Simulation summary

monoclinic CdNa₂Se₄Sn(0 1 0) surface (space group C2/m), 9.9 Å thick
functional: revPBE
remark: doubtful: it includes the strain energy of another functional's geometry
surface energy σ: 0.19 J/m2

tetragonal AsTa(1 1 0) surface (space group I4₁md), 4.9 Å thick
functional: DFT (r2SCAN)
remark: doubtful
work function Φ: 4.57 eV

orthorhombic As₂Ga₃P(0 1 0) surface (space group Imm2), 18.0 Å thick
functional: DFT (r2SCAN)
remark: doubtful: it includes the strain energy of another functional's geometry
surface energy σ: 0.73 J/m2

BaSrTiSnO6 (space group Pmm2)
functional: DFT-PBE
effective mass of electrons: 0.56 m_0

HfZr (space group P-6m2)
functional: DFT (LDA)
N(E) within ~0.4 eV of EF: 1.037 states/eV per atom

Ta6AlSiC4 (space group P-6m2), O substituting for C (site 1 of 2), 1 in 16
functional: DFT (r2SCAN)
a-axis lattice constant: 3.116 Å
lattice parameter c: 18.59 Å
average distance from the dopant site to its 6 nearest neighbors: 2.313 Å
relative change in mean atomic volume: 0.126 %

monoclinic SSe₃W₂ (space group P2/m), 2D form, 2 monolayers
functional: PET-MAD-S 1.6+D3(BJ) (machine-learned potential)
energy of cleavage: 0.45 J/m2

monoclinic MoO₁₀Sn₂W (space group Pm)
functional: PET-OMAD-S (machine-learned potential)
remark: doubtful: the cell and its end members may not have kept one structure
mixing energy relative to SnWO₅ and SnMoO₅ in the Pmc21 structure: 0.840 meV atom⁻¹

trigonal AlCTaTi (space group P-3m1)
functional: DFT-PBE
a-axis lattice constant: 3.082 Å
lattice parameter c: 13.86 Å
ρ_calc: 7.804 g/cc
average nearest-neighbor distance: 2.329 Å
minimum atomic pair distance r_min: 2.114 Å

cubic AsNiSe(0 0 1) surface (space group P2₁3), 11.8 Å thick
functional: DFT-PBE
theoretical band-gap energy: 0.00 eV

monoclinic MoO₆TiZn(0 1 0) surface (space group Cm), 5.5 Å thick
functional: DFT-PBE
VBM depth below vacuum: 7.22 eV

trigonal BiIn₂Te₃(10-10) surface (space group P-3m1), 15.3 Å thick
functional: DFT-PBE
remark: doubtful
N(E) within ~0.2 eV of EF: 0.312 states/eV per atom

trigonal CdMgSe₂(11-20) surface (space group P3m1), 6.5 Å thick
functional: DFT-PBE
surface energy σ: 0.34 J/m2

Janus SSeSn (space group P3m1), 2D form, 2 monolayers
functional: DFT (LDA)
remark: doubtful
electron affinity χ: 5.28 eV

InAlN2 (space group Pmc21), neutral N vacancy (site 1 of 2), 32-atom cell
functional: DFT-PBE
theoretical largest energy gap near the Fermi level: 1.917 eV
theoretical energy of the lowest unoccupied state relative to the highest occupied state: 0.000 eV
lab value: Al0.5In0.5N (alloy, wurtzite, P63mc): optical gap 2.56 eV (film, sputtered on sapphire, degenerate n-type 10^20-10^21 cm-3, Burstein-Moss shifted)

orthorhombic Al₂As₃Ga (space group Immm)
functional: DFT-PBE
remark: doubtful: it includes the strain energy of another functional's geometry
formation energy: -0.14 eV atom⁻¹